Calculated properties

Within PET-OMAD-S (machine-learned potential), a (110)-oriented surface of HfCuTlS3 (Cmcm) (7.1 Å film) is found to have a surface formation energy of 0.51 J/m^2. A (001)-oriented surface of Ni2HfTe3 (C2/m) (21.3 Å film) was studied in GGA-PBEsol, where its surface formation energy equals 0.50 J/m^2. A (110)-oriented surface of ZnAu2Sc (Fm-3m) (9.2 Å film) was studied in r²SCAN+D3(BJ)-ATM, where its surface formation energy equals 1.33 J/m^2. Within MACE-MPA-0 (machine-learned potential), a (110)-oriented surface of InIrO4 (I41md) (4.6 Å film) is found to have a surface formation energy of 0.93 J/m^2. A (010)-oriented surface of LuSeO3F (P21/m) (6.9 Å film) was studied in r²SCAN, where its surface formation energy equals 0.48 J/m^2. Within GGA-PBEsol, a (111)-oriented surface of ZnCu3 (Pm-3m) (8.4 Å film) is found to have a surface formation energy of 1.46 J/m^2. Within HSE, a (11-20)-oriented surface of InZnHf4C2 (P-6m2) (4.9 Å film) (remark: doubtful: it includes the strain energy of another functional's geometry) is found to have a surface formation energy of 2.31 J/m^2. Within PET-OMat-S (machine-learned potential), a (11-20)-oriented surface of Eu2PBr (R-3m) (8.4 Å film) is found to have a surface formation energy of 0.63 J/m^2.